{"formula": "gas-phase dissociation Zr(NH2)2(NMe2)⁻ → Zr(NH2)2 + NMe2⁻", "xc": "ωB97M-V//ωB97X-D3(BJ)", "remark": "not checked against measurements; a ground state's spin is unsure; spin-contaminated", "fragmentation energy at 0 K [eV]": 3.59}
{"formula": "Ir(CO)(PH3)⁺ → PH3⁺ + Ir(CO) (gas phase)", "xc": "ωB97M-V//ωB97X-D3(BJ)", "remark": "not checked against measurements; includes a large, rough spin-orbit shift", "fragmentation energy at 0 K [eV]": 3.93}
{"formula": "gas-phase dissociation Hf(NMe2)3(OiPr)⁺ → Hf(NMe2)3⁺ + OiPr", "xc": "ωB97M-V//ωB97X-D3(BJ)", "remark": "not checked against measurements", "fragmentation energy at 0 K [eV]": 3.67}
{"formula": "unimolecular decomposition CF3CH2I⁻ → F⁻ + CH2ICF2 in vacuum", "case": "parent molecule: 1,1,1-trifluoro-2-iodoethane", "xc": "ωB97M-V//ωB97X-D3(BJ)", "remark": "not checked against measurements", "fragmentation energy at 0 K [eV]": 2.98}
{"formula": "gas-phase dissociation SbMe⁺ → Sb⁺ + CH3", "xc": "ωB97M-V//ωB97X-D3(BJ)", "remark": "not checked against measurements; an atom's spin-orbit lowering may be too small", "fragmentation energy at 0 K [eV]": 2.82}
{"formula": "loss of NO from gas-phase Fe(NO)2⁺ to form Fe(NO)⁺", "xc": "ωB97M-V//ωB97X-D3(BJ)", "remark": "not checked against measurements; unsure, as CCSD(T) disagrees; spin-contaminated", "fragmentation energy at 0 K [eV]": 1.42}
{"formula": "the gas-phase dissociation MgBr⁺ → Mg + Br⁺", "xc": "ωB97M-V//ωB97X-D3(BJ)", "remark": "not checked against measurements", "fragmentation energy at 0 K [eV]": 6.57}
{"formula": "the gas-phase dissociation ZrCp(NMe2)⁺ (rearranged) → ZrCp⁺ + NMe2", "xc": "ωB97M-V//ωB97X-D3(BJ)", "remark": "not checked against measurements", "fragmentation energy at 0 K [eV]": 3.99}
{"formula": "removal of one neutral fluorine atom from IrOF⁺ in vacuum to leave IrO⁺", "xc": "ωB97M-V//ωB97X-D3(BJ)", "remark": "not checked against measurements", "fragmentation energy at 0 K [eV]": 3.93}
{"formula": "the gas-phase dissociation Sn(GeH3)Cl3⁻ → Sn(GeH3)Cl2⁻ + Cl", "xc": "ωB97M-V//ωB97X-D3(BJ)", "remark": "not checked against measurements", "fragmentation energy at 0 K [eV]": 2.26}
{"formula": "gas-phase dissociation Ir(OMe)3⁻ → Ir(OMe)2 + OCH3⁻", "xc": "ωB97M-V//ωB97X-D3(BJ)", "remark": "not checked against measurements; a ground state's spin is unsure", "fragmentation energy at 0 K [eV]": 2.57}
{"formula": "the gas-phase dissociation C4F10⁺ → C2F5⁺ + C2F5", "case": "parent molecule: decafluorobutane", "xc": "ωB97M-V//ωB97X-D3(BJ)", "remark": "not checked against measurements", "fragmentation energy at 0 K [eV]": 0.89}
{"formula": "unimolecular decomposition PtOF2⁻ → O⁻ + PtF2 in vacuum", "xc": "ωB97M-V//ωB97X-D3(BJ)", "remark": "not checked against measurements", "fragmentation energy at 0 K [eV]": 4.67}
{"formula": "unimolecular decomposition WO2Cl⁻ → O⁻ + WOCl in vacuum", "xc": "ωB97M-V//ωB97X-D3(BJ)", "remark": "not checked against measurements", "fragmentation energy at 0 K [eV]": 8.14}
{"formula": "gas-phase dissociation InCp⁻ (rearranged) → In + Cp⁻", "xc": "ωB97M-V//ωB97X-D3(BJ)", "remark": "not checked against measurements; more diffuse functions might bind the anion more; the ion is at best metastable", "fragmentation energy at 0 K [eV]": 1.13}
{"formula": "loss of PH3 from gas-phase Pt(CO)2(PH3)⁺ to form Pt(CO)2⁺", "xc": "ωB97M-V//ωB97X-D3(BJ)", "remark": "not checked against measurements", "fragmentation energy at 0 K [eV]": 1.97}
{"formula": "gas-phase dissociation RhCp(SMe2)⁺ → RhCp⁺ + Me2S", "xc": "ωB97M-V//ωB97X-D3(BJ)", "remark": "not checked against measurements", "fragmentation energy at 0 K [eV]": 2.00}
{"formula": "cleavage of free MoSCl2⁺ into MoSCl and Cl with the charge retained on the Cl fragment", "xc": "ωB97M-V//ωB97X-D3(BJ)", "remark": "not checked against measurements", "fragmentation energy at 0 K [eV]": 8.26}
{"formula": "unimolecular decomposition SbHF⁻ → H⁻ + SbF in vacuum", "xc": "ωB97M-V//ωB97X-D3(BJ)", "remark": "not checked against measurements", "fragmentation energy at 0 K [eV]": 3.19}
{"formula": "N-atom loss from the weakly bound gas-phase complex N2H⁻ to give NH⁻", "case": "parent molecule: diazenyl radical", "xc": "ωB97M-V//ωB97X-D3(BJ)", "remark": "not checked against measurements", "fragmentation energy at 0 K [eV]": 6.86}
{"formula": "gas-phase dissociation In(C5Me5)Me2⁺ → InMe2 + C5Me5⁺", "xc": "ωB97M-V//ωB97X-D3(BJ)", "remark": "not checked against measurements", "fragmentation energy at 0 K [eV]": 2.64}
{"formula": "the gas-phase dissociation GaMe2(AsH3)⁺ → GaMe(AsH3) + CH3⁺", "xc": "ωB97M-V//ωB97X-D3(BJ)", "remark": "not checked against measurements", "fragmentation energy at 0 K [eV]": 5.95}
{"formula": "removal of one neutral bromine atom from MgBr2⁺ in vacuum to leave MgBr⁺", "xc": "ωB97M-V//ωB97X-D3(BJ)", "remark": "not checked against measurements", "fragmentation energy at 0 K [eV]": 1.24}
{"formula": "gas-phase dissociation BMe(OH2)⁺ → B(OH2)⁺ + CH3", "xc": "ωB97M-V//ωB97X-D3(BJ)", "remark": "not checked against measurements", "fragmentation energy at 0 K [eV]": 3.60}
{"formula": "gas-phase dissociation SiCl3(NHMe)⁺ → SiCl3⁺ + NHMe", "xc": "ωB97M-V//ωB97X-D3(BJ)", "remark": "not checked against measurements", "fragmentation energy at 0 K [eV]": 3.08}
{"formula": "gas-phase dissociation TiCl3(StBu)⁻ → TiCl2(StBu)⁻ + Cl", "xc": "ωB97M-V//ωB97X-D3(BJ)", "remark": "not checked against measurements; far from the other functionals", "fragmentation energy at 0 K [eV]": 4.72}
{"formula": "gas-phase dissociation Zr(MeCp)2(OMe)⁻ → Zr(MeCp)2 + OCH3⁻", "xc": "ωB97M-V//ωB97X-D3(BJ)", "remark": "not checked against measurements; more diffuse functions might bind the anion more", "fragmentation energy at 0 K [eV]": 3.42}
{"formula": "removal of one neutral oxygen atom from HfO2⁺ in vacuum to leave HfO⁺", "xc": "ωB97M-V//ωB97X-D3(BJ)", "remark": "not checked against measurements", "fragmentation energy at 0 K [eV]": 4.26}
{"formula": "gas-phase dissociation SiH(OMe)3⁺ → SiH(OMe)2 + OCH3⁺ (rearranged)", "xc": "ωB97M-V//ωB97X-D3(BJ)", "remark": "not checked against measurements", "fragmentation energy at 0 K [eV]": 2.64}
{"formula": "gas-phase dissociation PCl5⁺ (in loosely held pieces) → PCl4⁺ + Cl", "xc": "ωB97M-V//ωB97X-D3(BJ)", "remark": "not checked against measurements", "fragmentation energy at 0 K [eV]": 0.13}
{"formula": "gas-phase fragmentation pathway [HfF]⁺ → [F]⁺ + Hf", "xc": "ωB97M-V//ωB97X-D3(BJ)", "remark": "not checked against measurements; spin-contaminated; an atom's spin-orbit lowering may be too small", "fragmentation energy at 0 K [eV]": 17.15}
{"formula": "gas-phase dissociation SnMeF⁻ → SnF⁻ + CH3", "xc": "ωB97M-V//ωB97X-D3(BJ)", "remark": "not checked against measurements", "fragmentation energy at 0 K [eV]": 2.26}